DFT results

| Crystal | Symmetry | Method | Result |
|---|---|---|---|
| Dy3Si2O6Cl5 | C2/m | r2SCAN | average atomic basin volume of dysprosium from Bader analysis 14.5 Å^3; average atomic basin volume of silicon from Bader analysis 2.7 Å^3; average atomic basin volume of oxygen from Bader analysis 15.9 Å^3; average atomic basin volume of chlorine from Bader analysis 31.8 Å^3 |
| Y4ON3 | Pm-3m | r2SCAN | average atomic basin volume of yttrium from Bader analysis 13.2 Å^3; average atomic basin volume of oxygen from Bader analysis 13.7 Å^3; average atomic basin volume of nitrogen from Bader analysis 16.2 Å^3 |